Computed values

r2SCAN+rVV10 on r2SCAN geometries predicts that an extra La atom in H-free amorphous silicon oxycarbide with 9% C (mean over cells' lowest sites) (remark: not checked against measurements; the glass is a bond-switching model; a charge between them is left out, as it didn't stay on the guest) has a trap level Et − Ev (3+/+) of 1.77 eV.
rev-vdW-DF2//r2SCAN+rVV10 predicts that clean beta-phase Si₃N₄(0001) substrate after WF₆ adsorption (coverage 0.67 per nm², reacted: split into WF4 (on N and Si) and 2 × F (on Si), 2 W-F bonds opened) (remark: not checked against measurements; the surface is metastable, as it has a lower form) has a ΔE_ads, reactive, from the gas phase (exothermic < 0) of -5.87 eV.
ωB97M-V/SMD//B3LYP-D4 gives Si-Ge bond breaking by H2O, with assistance from NH₃, in the water-solvated SiH₂(GeH₃)-GeH₃ cluster model of SiGe (3 further explicit waters, etchant at 1 mol/L, direct path with no adduct) (remark: this method missed its lab check; ωB97M-V's barriers for Ge and SiGe are far above those from measured etch rates) a gas-phase electronic contribution to ΔG‡ at 25 °C of 31.4 kJ/mol, a contribution of implicit solvation to the free energy of activation at 25 °C of 4.6 kJ/mol, a ZPE contribution to ΔG‡ at 25 °C of -6.9 kJ/mol, a thermal enthalpy term ΔH‡_therm of the Gibbs energy of activation at 25 °C of 3.6 kJ/mol and a −TΔ‡S (25 °C) of 45.2 kJ/mol.
DFT (r2SCAN) gives an O atom (bonded to 2 In and 2 Zn at 1.96 to 2.24 Å) in non-crystalline In-Zn oxide of metal composition In:Zn = 1:2 (defect-free, quenched sample 1) (remark: such values missed their lab check; a learned potential made the glass) a ¹⁷O quadrupole coupling constant (C_Q) of 3.31 MHz and an EFG asymmetry parameter η of 0.12.
ωB97X-D3(BJ) predicts that gaseous PCl2(NHMe)⁺ (doublet, cation of: dichloro(methylamino)phosphine) has a ZPE correction of 1.617 eV.
RPBE//r2SCAN+rVV10 gives the etch step (*O)2SiF2 + HF(g) + HF(g) → (*O)SiF3 + *OH + HF(g) (HF breaking the Si-O back bond, with a second HF as the proton's relay) on α-quartz SiO2(0001) with 9.7 geminal silanols per nm² (1.44 nm² cell) (remark: not checked against measurements) a co-adsorption energy of both molecules before reaction (negative if bound) of -0.68 eV, a ΔE (separated reactants → separated products) of 0.39 eV, a reaction energy from the separated reactants to the separated products, at the best site found of 0.11 eV and a ΔE_rxn (separated reactants → adsorbed products, before desorption) of 0.41 eV.
PBEsol on HSE06 geometries predicts that Cr substituting for Ga in IGZO in P2/m, No. 10 (Ga and Zn ordered in rows, charge +1, spin 1, about Cs symmetry, nucleus: O with 1 Cr at 1.75 Å and 2 Zn at 2.04 Å, 1.75 Å from the atom with the most spin) has a ¹⁷O Fermi contact term of 1.49 MHz, a ¹⁷O anisotropic hfi parameter (A∥ − a)/2 of -6.66 MHz, a ¹⁷O quadrupolar coupling constant CQ of 5.02 MHz and a Voronoi spin population of the atom of 0.024 electrons.
ωB97M-V/SMD//B3LYP-D4 predicts that the first transition state for Si-N bond cleavage in the silicon nitride cluster model Si(OH)F₂-NHSiH₃ by H₃PO₄ in water (3 further explicit waters, etchant at 1 mol/L, associative path; at this point: Si-O forms) has a Si-N WBO (bond to leaving group) of 0.78, an IAO atomic charge at the Si centre of 1.96 e, an IAO partial charge of the leaving nitrogen atom of -1.19 e and a forming-bond Si–O Wiberg index of 0.19.
binary-encounter-Bethe (BEB) theory on Hartree-Fock orbitals with an ωB97M-V threshold gives gaseous Si(NEt2)(OMe)2 (name: (diethylamido)dimethoxosilicon) (remark: not checked against measurements) a total cross section for ionization by electron impact at 8 eV of 0.161 Å², a total cross section for ionization by electron impact at 10 eV of 0.492 Å², a total cross section for ionization by electron impact at 12 eV of 0.958 Å², a total cross section for ionization by electron impact at 15 eV of 2.59 Å², a total cross section for ionization by electron impact at 20 eV of 7.26 Å² and a total cross section for ionization by electron impact at 30 eV of 15.0 Å².
ωB97M-V//ωB97X-D3(BJ) gives the gas-phase dissociation GaBr3(thf)⁺ → GaBr2(thf)⁺ + Br (thf: tetrahydrofuran) (remark: not checked against measurements) a dissociation energy at 0 K of 0.71 eV.
ωB97M-V//ωB97X-D3(BJ) gives the gas-phase dissociation 4-MeOC6H4NH2⁺ → C6H6N⁺ (SMILES Nc1cc[c]cc1) + OCH3 (parent molecule: 4-methoxyaniline) (remark: not checked against measurements) a dissociation energy at 0 K of 4.90 eV.
DFT (r2SCAN) predicts that substitutional Si on the Rh site at the Σ3 (112)[11̄0] symmetric tilt grain boundary of CsCl-type RhAl (one solute atom per 0.87 nm²) (remark: not checked against measurements) has a lowest segregation energy, referenced to a substitutional site in bulk RhAl (negative values favour segregation) of -1.33 eV.
hybrid DFT (HSE06) predicts that H interstitial inside the layer of free-standing monolayer 1T-PtSe₂ (remark: a charge is only barely stable) has a thermodynamically stable charge state with the Fermi level at mid-gap of 0.00 e, a maximum stable charge state of 1 e and a minimum stable defect charge q_min of -1 e.
ωB97M-V//PBE0-D3(BJ) gives the gas-phase reaction SMe → S + Me (remark: not checked against measurements) a bond dissociation enthalpy at 298 K of 313.1 kJ/mol, a Gibbs energy change on reaction at 298 K and 1 bar of 278 kJ/mol, a Gibbs energy change on reaction at 500 K and 1 bar of 253 kJ/mol and a Gibbs energy change on reaction at 700 K and 1 bar of 228 kJ/mol.
DFT-PBEsol gives P at the coincidence interface of Cu(111) with Ta-terminated WC-type TaN(0001) (one solute atom per 0.66 nm², matched at 4:3 surface cells, rotated by 30°, TaN strained by -0.6% and -0.6%) (remark: the same calculation in r2SCAN missed its lab check; an idealized interface, with no sites tried inside the TaN; the conductor would break within itself first) a solute-induced change in the work of separation per solute atom in the Rice-Wang model, solute on the TaN side after fracture (negative = embrittling) of -1.56 eV.
hybrid DFT (HSE06) predicts that an O atom (bonded to 4 Zn at 1.93 to 2.28 Å; 1.4 Å into the amorphous InGaZn4O7 from the interface) in a stack of Al₂O₃ on InGaZn₄O₇ (both amorphous) (remark: one small model of the interface) has a net charge on O from ground-state IAO population analysis of -1.35 e.